DFT results

rev-vdW-DF2//r²SCAN+rVV10 gives the H2O/InAs(110) adsorption system with a bare substrate (molecularly adsorbed at 0.64 per nm²) (remark: the same calculation in r2SCAN+rVV10 missed its lab check) an adsorption energy (negative if bound) of -0.72 eV. DFT (PBEsol) predicts that the extrinsic stacking fault on (1 1 1) with displacement vector 1/6[1 1 -2] on each of two planes in fcc Au (remark: not checked against measurements) has a stacking fault energy of 0.034 J/m². r²SCAN+rVV10 gives the reaction Hf(NMe2)4 → Hf(NMe2)3* + NMe2* (Hf(NMe2)4 = tetrakis(dimethylamido)hafnium) at a full inhibitor layer of 2,2,6,6-tetramethyl-3,5-heptanedione (enol) (bound by Hthd → C11H19O2* + ½ H2; 1.3 per nm²) on bare (111) face of copper (simulation cell cross-section 1.48 nm²) (remark: not checked against measurements; the inhibitors move aside, over an unknown barrier) a reaction energy (from the separated reactants to the adsorbed products) of 0.33 eV. r²SCAN+rVV10 gives the reaction Si-H + H2S → Si-SH + H2 of one molecule with one Si-H bond in SiN:H (amorphous, H content 20 at.%, model Si44N62H26) (local environment of one 1.48 Å bond selected for an energetically low transition state: target Si linked to 1 H and 3 N, outgoing H to 1 Si) (remark: barely checked against measurements; the glass is a bond-switching model; other bonds change too; probably about 0.2 eV too low, to judge by coupled cluster on molecules) a transition-state energy (relative to the free gas and the empty glass) of 1.05 eV and an activation barrier (from the molecule's lowest state beside the bond) of 1.85 eV. r²SCAN+rVV10 gives the reaction O-H* + MoCp2H2 → O-MoH2(C5H5)* + CpH (MoCp2H2 = bis(cyclopentadienyl)dihydridomolybdenum) at a full inhibitor layer of (dimethylamino)trimethylsilane (bound by SiMe3(NMe2) + H* → SiC3H9* + C2H7N; 2.7 per nm²) on amorphous Al2O3 surface with an OH density of 7.2 nm⁻² (simulation cell cross-section 1.11 nm²) (remark: not checked against measurements; from a constrained structure, not a true saddle; one patch of a glass that a learned potential made; the slab has a lower form) a transition-state energy (relative to the separated reactants) of 3.92 eV, an activation barrier (from the adsorbed state) of 4.56 eV and a shift of the transition-state energy by the inhibitor (inhibited less uninhibited surface, each at its best site) of 3.31 eV. r²SCAN+rVV10 predicts that a PbTiO3(001) thin-film capacitor (polar tetragonal P4mm phase) with Ni-terminated NiAl(001) electrodes at zero bias (short circuit) (17-cation-layer film, PbO termination, CsCl-structured NiAl strained to the film lattice, abrupt monodomain model, polarization pointing from the first layer to the last) (remark: not checked against measurements) has an out-of-plane polar cation-anion offset in cation plane 7 of 0.42 Å, an out-of-plane polar cation-anion offset in cation plane 8 of 0.31 Å, an out-of-plane polar cation-anion offset in cation plane 9 of 0.42 Å, an out-of-plane polar cation-anion offset in cation plane 10 of 0.31 Å, an out-of-plane polar cation-anion offset in cation plane 11 of 0.41 Å and an out-of-plane polar cation-anion offset in cation plane 12 of 0.31 Å. r²SCAN on HSE06 geometries predicts that gold incorporated on the zinc sublattice in zinc oxide (charge 0, spin 1/2, about Cs symmetry, nucleus: O with 4 Zn at 1.98 to 2.00 Å, 3.02 Å from the atom with the most spin) (remark: in a test radical the isotropic part was over 25% off the all-electron value) has an isotropic ¹⁷O hyperfine coupling a of -24.8 MHz and an axial ¹⁷O hyperfine coupling b (A∥ = a + 2b) of -5.61 MHz. rev-vdW-DF2 predicts that the reaction Ru(C2H5)Cp(CO)2(g) + 7 NH3(g) → Ru(s) + 7 HCN(g) + 2 CO(g) + 12 H2(g) (remark: this method missed its lab check, putting depositions too far uphill) has an electronic reaction energy of 16.78 eV, a reaction free energy with each gas at 1 bar (200 °C) of 5.60 eV, a reaction free energy with each gas at 1 bar (300 °C) of 3.86 eV and a reaction free energy with each gas at 1 bar (400 °C) of 2.10 eV. scalar-relativistic r²SCAN predicts that an isolated pair of neutral Tl atoms (lowest electronic state found, relative to the separate atoms) (remark: not checked against measurements; lacks spin-orbit coupling, which matters here) has an interaction energy (2 Å apart) of 4.863 eV, an interaction energy (2.2 Å apart) of 1.238 eV, an interaction energy (2.4 Å apart) of -0.303 eV and an interaction energy (2.6 Å apart) of -0.895 eV. rev-vdW-DF2 predicts that the reaction Sc(acac)* + H* → Sc* + Hacac* on Al/Sc-terminated Al3Sc(111) (Hacac: acetylacetone (enol), acac: acetylacetonate) (remark: the saddle is only one stage's, and another may be higher; the barrier may be too low, as DFT didn't follow the whole path; DFT didn't follow the whole path) has a Sc-O distance in the transition state (breaking bond) of 4.00 Å, a O-H distance in the transition state (forming bond) of 1.00 Å, a magnitude of the transition state's imaginary frequency (rigid slab) of 46 cm-1, a net Bader charge on the adsorbate in the transition state of 0.31 e and a zero-point correction to the forward barrier of 0.08 eV. HSE06 on r²SCAN geometries predicts that a Zn atom (bonded to 5 O; to 4 O without the defect; 2.60 Å from the defect) at an O vacancy holding one H (charge +1; as H on metal; the missing O was bonded to 1 In, 1 Ga and 2 Zn; nearest metals Ga at 1.9 Å, In at 2.3 Å, Zn at 2.6 Å, Zn at 3.1 Å and In at 3.6 Å) in amorphous InGaZnO4 (remark: such values missed their lab check; a learned potential made the glass; includes a lasting rearrangement of the glass; the sign means little, as η is near 1) has a quadrupole coupling C_Q of ⁶⁷Zn of -30.9 MHz. DFT (r2SCAN) gives an In atom (bonded to 6 O; 2.73 Å from the defect) at interstitial H (charge -1; as a hydroxyl; nearest metals In at 2.5 Å, Zn at 2.7 Å, In at 2.7 Å, In at 2.8 Å and In at 3.1 Å) in amorphous multicomponent oxide with In, Ga and Zn cations in a mole ratio of 3:1:1 (remark: such values missed their lab check, which had only other elements; a learned potential made the glass; it may ionize in a larger cell; metals trap two of the electrons, and in HSE06 such forms are almost never as stable as charge +1; includes a lasting rearrangement of the glass) a quadrupole coupling C_Q of ¹¹⁵In of -274 MHz and a field-gradient asymmetry η of 0.16.